First-principles data

r2SCAN gives In1 N1 Rh3 in Pm-3m, no. 221 a mass density of 10.64 g/cc, a cohesive energy of 4.80 eV atom⁻¹ and a DOS at EF of 0.747 per eV per atom.
r2SCAN predicts that ScSb (scandium monoantimonide) in P63/mmc, no. 194 has a mass density of 5.38 g/cc and a DOS at EF of 0.15 per eV per atom.